With PBEsol0, we obtain for CdInAsTe [R3m] a mean atomic volume of 30.3 Å^3/atom.
With r2SCAN, we obtain for V$_2$Ti$_3$Si$_4$ [No. 14] ((001) in-plane biaxial strain of -0.75%) a DOS within ~0.4 eV of E$_F$ of 0.456 states/eV per atom, an elastic strain energy of 1.984 meV atom⁻¹ and an avg. in-plane stress (+ = tension) of -2.866 GPa.
Calculations on BaMgAl$_3$ [No. 119] with HISS yield an incompressibility of 49 GPa.
With r2SCAN, we obtain for TiNb$_3$Co$_7$Cu [No. 160] (uniaxial strain ∥ [11$\bar{2}$0]: -1.5%) a DOS within ~0.4 eV of E$_F$ of 1.292 states/eV per atom, an elastic strain energy of 2.825 meV atom⁻¹ and a longitudinal stress in uniaxial tension (+) or compression (−) of -4.947 GPa.
With AM05, we obtain for BaYNaTe$_3$ [No. 63] a m$_h$* (harmonic average over directions) of 0.362 mₑ.
With PBEsol, we obtain for TiTaMn$_4$ [No. 164] a wavenumber of the lowest-lying optical phonon at the Brillouin zone centre (negative if imaginary) of 97.81 cm-1.
With evGW0@r2SCAN, we obtain for BeCd$_3$S$_4$ [No. 215] a calculated bandgap energy of 3.00 eV.
Calculations on Nb$_2$WSi$_3$C$_6$ [No. 156] (uniaxial strain ∥ [1$\bar{1}$00]: +2%) with PET-OMAD-S (machine-learned potential) yield an elastic strain energy of 3.828 meV atom⁻¹ and a longitudinal stress in uniaxial tension (+) or compression (−) of 5.126 GPa.
With OFR2, we obtain for Zr$_2$Nb$_3$Cr [No. 166] (remark: doubtful: it includes the strain energy of another functional's geometry) a ΔE$_f$ of 0.07 eV atom⁻¹.
With LDA, we obtain for ordered CrGaSe$_{0.5}$S$_{2.5}$ [No. 8] (non-spin-polarized) (remark: doubtful: it includes the strain energy of another functional's geometry) a ΔE vs. ferromagnetic start of 318.1 meV per Cr atom.
Calculations on ZrPt5Co2 [I4/mmm] with SevenNet-l3i5 (machine-learned potential) yield an elastic stiffness constant C$_{44}$ of 93.31 GPa, a VRH Poisson's ratio of 0.348, a polycrystalline P-wave velocity of 4.533 km s⁻¹, a v$_t$ (polycrystal) of 2.188 km s⁻¹ and a Θ$_D$ (elastic) of 297.0 K.
Calculations on ordered Ta$_{0.5}$Nb$_{0.5}$C [No. 187] (20 GPa) with r2SCAN yield a mean atomic volume of 10.6 Å^3/atom.
Calculations on W$_2$MoVTe$_8$ [No. 156] with rev-vdW-DF2 yield a net spin moment of 0.06 Bohr magnetons per atom.
Calculations on RbAgC$_2$N$_2$ [No. 166] with r2SCAN yield a D$_{calc}$ of 2.526 g/cm^3, a ⟨d$_{NN}$⟩ of 1.615 angstrom, a unit-cell parameter a of 4.426 angstrom, a length of lattice vector c of 28.52 angstrom and an average distance from the Rb site to its 6 nearest neighbors of 2.993 angstrom.
Calculations on La$_3$Ir$_7$Pd$_2$ [No. 166] with optB88-vdW (remark: doubtful: it includes the strain energy of another functional's geometry) yield a ΔE$_f$ of -0.63 eV atom⁻¹.
Calculations on BaSr4Ca [Amm2] with PBEsol yield a mean atomic volume of 51.1 Å^3/atom.